DFT results

## Li2AgPb in F-43m, #216
r²SCAN results
silver 4d density of states at the Fermi energy per eV per silver atom: 0.064
lead 6s density of states at the Fermi energy per eV per lead atom: 0.028
lead 6p density of states at the Fermi energy per eV per lead atom: 0.78

## tetragonal TiRh
r²SCAN results
titanium 3d density of states at the Fermi energy per eV per titanium atom: 1.49
rhodium 4d density of states at the Fermi energy per eV per rhodium atom: 0.53

## Sc5Pd2Au in I4/mcm, #140
r²SCAN results
scandium 3d density of states at the Fermi energy per eV per scandium atom: 1.00
palladium 4d density of states at the Fermi energy per eV per palladium atom: 0.12
gold 5d density of states at the Fermi energy per eV per gold atom: 0.071

## Zr3Al2 in P4_2/mnm, #136
r²SCAN results
zirconium 4d density of states at the Fermi energy per eV per zirconium atom: 1.39
aluminum 3p density of states at the Fermi energy per eV per aluminum atom: 0.22

## Ac3Ni2ScO9 in P-3m1, #164
r²SCAN+U results
nickel 3d density of states at the Fermi energy per eV per nickel atom: 0.11
scandium 3d density of states at the Fermi energy per eV per scandium atom: 0.017
actinium 6d density of states at the Fermi energy per eV per actinium atom: 0.001
actinium 5f density of states at the Fermi energy per eV per actinium atom: 0.001
oxygen 2p density of states at the Fermi energy per eV per oxygen atom: 0.056

## V3PtN in Pmmm, #47
r²SCAN results
vanadium 3d density of states at the Fermi energy per eV per vanadium atom: 0.69
platinum 5d density of states at the Fermi energy per eV per platinum atom: 0.16
nitrogen 2p density of states at the Fermi energy per eV per nitrogen atom: 0.061

## Sc2Ni9Cu in P4/mmm, #123
r²SCAN results
scandium 3d density of states at the Fermi energy per eV per scandium atom: 0.28
nickel 3d density of states at the Fermi energy per eV per nickel atom: 0.85
copper 3d density of states at the Fermi energy per eV per copper atom: 0.44

## KCuSnTe3 in P21/m
r²SCAN+rVV10 results
copper 3d density of states at the Fermi energy per eV per copper atom: 0.051
tin 5s density of states at the Fermi energy per eV per tin atom: 0.12
tin 5p density of states at the Fermi energy per eV per tin atom: 0.007
tellurium 5s density of states at the Fermi energy per eV per tellurium atom: 0.002
tellurium 5p density of states at the Fermi energy per eV per tellurium atom: 0.13

## Nb3Mn2Ga3 in Immm, #71
r²SCAN results
niobium 4d density of states at the Fermi energy per eV per niobium atom: 0.68
manganese 3d density of states at the Fermi energy per eV per manganese atom: 0.61
gallium 4s density of states at the Fermi energy per eV per gallium atom: 0.024
gallium 4p density of states at the Fermi energy per eV per gallium atom: 0.17

## Hf2Co2Cu in Immm, #71
r²SCAN results
hafnium 5d density of states at the Fermi energy per eV per hafnium atom: 0.85
cobalt 3d density of states at the Fermi energy per eV per cobalt atom: 0.41
copper 3d density of states at the Fermi energy per eV per copper atom: 0.13

## Mg2Ag8Zn in Imm2
r²SCAN results
silver 4d density of states at the Fermi energy per eV per silver atom: 0.035
zinc 3d density of states at the Fermi energy per eV per zinc atom: 0.004

## YbIr6Si4 in P-6m2, #187
r²SCAN results
ytterbium 5d density of states at the Fermi energy per eV per ytterbium atom: 0.25
ytterbium 4f density of states at the Fermi energy per eV per ytterbium atom: 3.87
iridium 5d density of states at the Fermi energy per eV per iridium atom: 0.40
silicon 3p density of states at the Fermi energy per eV per silicon atom: 0.13